Computed values

1. Hf3InS6 [C2/m], metal: Zn, role: anode: r²SCAN+rVV10 capacity for zinc uptake on discharge to 0.05 V 0 mAh/g